Al substituting for Cu at the (211) twin boundary in θ-CuAl2, 1.36 solute atoms per nm² by RPBE (remark: not checked against measurements; may include another fault beside the boundary) => ΔE_seg, most stable site, referenced to the like site in bulk CuAl₂ (negative for binding) -0.31 eV